First-principles data

YCu3Ga2 [P63/mmc], neutral Cu vacancy (V_{Cu}) (12-fold site), 36 atoms per supercell, pure elements as reference | PBEsol | energy of formation 1.36 eV
TiMoSe4 [Cm], neutral antisite Se on the Mo sublattice (Se_{Mo}), 36-atom supercell | rVV10 | electronic DOS in a window of about ±0.4 eV centered on the Fermi energy 0.525 states/eV per atom
Ca3Hg2As4 [C2/m] | r2SCAN | formation enthalpy -0.84 eV/atom
CsRb3Cu2As2 [Pm] | HSE06 | unit-cell edge length a 6.422 Å | lattice parameter b 6.299 Å | c lattice constant 6.866 Å | β (conventional cell) 108.9 °
SrHfZr2N4 [R3m], Mo substituting for Zr (site 2 of 2), 1 in 8 | PBEsol+DMFT | largest local d moment surviving at long times in the paramagnet 0.142 μ_B | maximum short-time (τ = 0) d-shell moment 1.679 μ_B
Pb5S3SeTe [Imm2], (1 0 0) surface, 4.3 Å thick | PBEsol | E_surf 0.25 J m⁻²
CoAl3 [P42/mnm], neutral Al vacancy (V_{Al}) (2-fold site), 32-atom supercell | LDA | electronic DOS in a window of about ±0.4 eV centered on the Fermi energy 0.342 states/eV per atom
Hf2TiSe6 [P-31m] | rev-vdW-DF2 | formation enthalpy -1.27 eV/atom
BaLaAl2Ge2 [P-3m1], Ga substituting for Al, 1 in 8 | PET-OMat-S (machine-learned potential) | energy of substitution -0.19 eV
Ga5AlSb6 [Pm], neutral Ga-on-Sb antisite (site 3 of 6), 24-atom cell | r2SCAN | avg. 1NN radial relaxation around the defect (+ outward, − inward) -0.127 Å | greatest distance moved by any host atom 0.163 Å
Mg2IrSi2 [P4/mbm], neutral native Si interstitial (Si_{i}), 40 atoms per supercell, pure elements as reference | HSE06 (remark: doubtful: it includes the strain energy of another functional's geometry) | energy of formation 0.68 eV
Hf4TiSSe9, 2D sheet | r2SCAN | ionisation energy 5.90 eV
Mo2RhAl [P4/mmm] | r2SCAN+rVV10 | calculated bandgap energy 0.00 eV
PdCrO4 [Cmmm], (0 1 0) surface, 9.5 Å thick | r2SCAN | net magnetization 0.18 μB per atom
Mo2P3 [Amm2] | HSE06 | calculated bandgap energy 0.00 eV
Cd2STe [P3m1] | r2SCAN+D4 | calculated largest energy gap near the Fermi level 0.435 eV | calculated occupied-unoccupied gap 0.435 eV